1. Zr₃Ti₃Ge₂As (space group P6̄2m, #189), +2% biaxial strain parallel to (0001): GGA-PBEsol (remark: doubtful) energy relative to the unstrained cell 9.964 meV/atom